Within HSE06, ordered Cd0.875Mg0.125S0.875Se0.125 (R3m, No. 160) is found to have a calculated band gap of 2.24 eV.
intermetallic SrCoMgGa2 (P4/mmm, No. 123) was studied in LDA, where its calculated band gap equals 0.00 eV.
Within PBEsol+SOC, the barium strontium iron oxide Ba2SrFeO6 (Fm-3m, No. 225) is found to have a calculated band gap of 0.00 eV.
Within PBEsol, Ge2Sn2STe3 (Pmmm) is found to have a calculated band gap of 0.00 eV.
C12H24N2Te2 (P-1, No. 2) was studied in vdW-DF-cx, where its calculated band gap equals 0.95 eV.
Within MN12-SX, LiSeAsS (Cm) (+1% biaxial strain in the (100) plane, other dimensions held) is found to have a calculated band gap of 1.07 eV.
ordered Ba0.5Sr0.5PbSe2 (P2/m, No. 10) was studied in TASK, where its calculated band gap equals 2.70 eV.
the scandium copper oxide ScCu7O12 (Im-3, No. 204) (+3% biaxial (110) strain at constant perpendicular cell length) was studied in optPBE-vdW, where its calculated band gap equals 0.00 eV.